Ti(N(CH₃)₂)3/Al₃Ti(110) (Al-terminated) by optB88-vdW//rev-vdW-DF2 (remark: the same calculation in rev-vdW-DF2 missed its lab check) => formation energy relative to Ti(s), CH₄(g), NH₃(g) and H₂(g) 1.86 eV
α-cristobalite SiO2(101) with 4.9 F per nm², etch step (*O)2SiF2 + HF(g) + H2O(g) → (*O)SiF3 + *OH + H2O(g) (HF breaking the Si-O back bond, with H2O as the proton's relay; once the site has reacted with 1 HF), 1.63 nm² cell by r2SCAN+rVV10 (remark: not checked against measurements; a better way to the gas may need less) => desorption energy of the product molecule 0.51 eV
F_i defect in amorphous In-Ga-Zn oxide, cation ratio In:Ga:Zn = 1:3:2, at a site where it rests at charge -1 as a fluoride ion, with F bonded to Zn at 2.04 Å, In at 2.22 Å, In at 2.23 Å, Fermi level at the conduction band minimum, against ½F2 by DD-PBE0 (remark: a learned potential made the glass; not checked against measurements; one site in one model) => E_f (q = -1) -4.03 eV
individual Co adatom on the (10-10) face of cobalt by RPBE => d_min(adatom–Co) at the saddle point of the lowest-energy hopping path 2.17 Å, height h at the TS of the most favorable hop, above the top atom of the clean surface 1.31 Å, Bader charge at the transition state of the lowest-barrier hop 0.05 e, absolute Hirshfeld spin moment of the adatom at the saddle point of the easiest hop 2.16 μ_B
the aqueous cleavage of the Ge-Ge bond of Ge(GeH3)F2-GeH3 (a cluster model of germanium) by OH⁻, 3 further explicit waters, etchant at 1 mol/L, associative path by PBE0-D3(BJ)/SMD//B3LYP-D4 (remark: this method missed its lab check; ωB97M-V's barriers for Ge and SiGe are far above those from measured etch rates) => overall free-energy barrier ΔG‡ (25 °C, largest climb from the reactants or any earlier minimum) 96.5 kJ mol⁻¹, log10 of the reaction rate per bond in 1/s from the Eyring equation at 25 °C with 1 M etchant -4.1
CNC(CH₂)NC* → CH₂CNC* + CN* on Ru(0001) precovered with 9.8 O atoms/nm², 1.02 nm² cell by harmonic transition-state theory on rev-vdW-DF2 (remark: this method missed its lab check on clean surfaces' barriers) => log10 of the rate constant of the forward reaction in s⁻¹ at 200 °C 1.3, log10 of the rate constant of the forward reaction in s⁻¹ at 300 °C 3.3, log10 of the rate constant of the forward reaction in s⁻¹ at 400 °C 4.7, log₁₀(k_−1/s⁻¹), reverse step, per site with θ = 1 for each reacting adsorbate, T = 300 °C 13.1
H loss from CHCCH* to give CHCC* and H* on the N-terminated (10-11) facet of epsilon-TaN by rev-vdW-DF2 (remark: not checked against measurements) => ΔE of reaction with adsorbates at infinite separation -0.18 eV
gas-phase dissociation MoCp2F → MoCpF + Cp by PBE0-D3(BJ)//ωB97X-D3(BJ) (remark: not checked against measurements) => bond strength (BDE, 0 K) 3.28 eV
gaseous TiH2F2, name: difluorodihydridotitanium by binary-encounter-Bethe (BEB) theory on Hartree-Fock orbitals with an ωB97M-V threshold (remark: not checked against measurements; Hartree-Fock's electronic state may differ from DFT's) => total electron-impact ionization cross section Q_ion(15 eV) 0.367 Å², total electron-impact ionization cross section Q_ion(20 eV) 1.26 Å², total electron-impact ionization cross section Q_ion(30 eV) 3.11 Å², total electron-impact ionization cross section Q_ion(50 eV) 4.78 Å², total electron-impact ionization cross section Q_ion(70 eV) 5.42 Å², total electron-impact ionization cross section Q_ion(100 eV) 5.65 Å²
freestanding (-111)-oriented monoclinic HfO₂ (P21/c) thin film with a thickness of 8 cation layers, with 4 H2O taken up on each face per 44 Å² cell by one-shot HSE06 on r2SCAN+rVV10 orbitals and geometries (remark: not checked against measurements; some molecules are loosely bound and turn easily; sensitive to the arrangement of H) => ionisation energy change ΔIE from the bare film (bulk band-edge reference, two-face average) -1.82 eV
gaseous TiCl4 by PBE0-D3(BJ) => magnitude of the electric dipole moment, μ 0.00 D, ε_HOMO -9.63 eV, calculated E_LUMO − E_HOMO 5.93 eV, ZPVE 15.2 kJ mol⁻¹, standard entropy S° at 298 K 351 J/(mol K)
CH₂CHCH₂* fragmentation step giving CH₂CH* + CH₂* on a CoSi(100) slab with an Co/Si mixed termination by RPBE//rev-vdW-DF2 (remark: not checked against measurements) => ΔE of reaction with adsorbates at infinite separation 0.43 eV